First-principles data

HfCp(NMe2)3 adsorbed on α-quartz SiO2(0001) with 9.7 geminal silanols per nm², associative (non-dissociative) adsorption at 0.70 nm⁻² by r²SCAN+rVV10 (remark: at best metastable, as a reacted form is lower in r2SCAN+rVV10) → shortest O-H···N hydrogen bond length, from surface H to acceptor N 1.94 Å, largest change in Hf-N bond length on adsorption 0.033 Å, largest change in Hf-C bond length on adsorption 0.031 Å, largest change in C-N bond length on adsorption 0.012 Å